According to DFT (r2SCAN), the (10-10) surface of TiNbC [P3m1] (ending in Ti over C) has a work function Φ of 3.2 eV. According to DFT (r2SCAN), orthorhombic CaV<sub>3</sub>Sb<sub>4</sub> (111) [#69] (top layer VSb, then Sb) has a work function Φ of 4.0 eV. According to DFT (r2SCAN), orthorhombic Eu<sub>2</sub>Ge (101) [#62] (top layer Ge, then Eu) has a work function Φ of 2.9 eV. At the DFT (r2SCAN) level, the (10-10) surface of LaIr3Ge2 [P6/mmm] (ending in LaIr over Ge) shows a work function Φ of 3.9 eV. According to r²SCAN+rVV10, the (010) surface of OsBr4 [Pbca] (ending in half a plane of Br over half a plane of Br and Os) has a work function Φ of 5.9 eV. At the r²SCAN+rVV10 level, antiperovskite La<sub>3</sub>InO (110) (top layer LaInO, then 2 La) shows a work function Φ of 2.8 eV. According to DFT (r2SCAN), the (101) surface of Y2Ni2Sn [Immm] (ending in half a plane of Y over 2 Ni) has a work function Φ of 3.0 eV. At the DFT (r2SCAN) level, hexagonal Ni<sub>2</sub>Ga (0001) [#194] (top layer NiGa, then Ni) shows a work function Φ of 4.7 eV. At the DFT (r2SCAN) level, rhombohedral Sr<sub>3</sub>MgIrO<sub>6</sub> (01-12) [#167] (top layer half a layer of O, then half a layer of O, Sr, O, Ir, O, Sr, O, O and SrMg) shows a work function Φ of 4.1 eV. At the DFT (r2SCAN) level, trigonal BaLaPt<sub>2</sub>Zn<sub>2</sub> (10-10) [#164] (top layer Zn (out of PtZn), then Pt (out of PtZn) and BaLa) shows a work function Φ of 3.5 eV. According to DFT (r2SCAN), the (10-11) surface of Sr7Nb6O21 [R-3] (ending in O (out of SrO2) over O) has a work function Φ of 3.2 eV. According to DFT (r2SCAN), orthorhombic Li<sub>4</sub>Si<sub>2</sub>H (021) [#65] (top layer half a layer of Li, then Li and Si) has a work function Φ of 2.5 eV.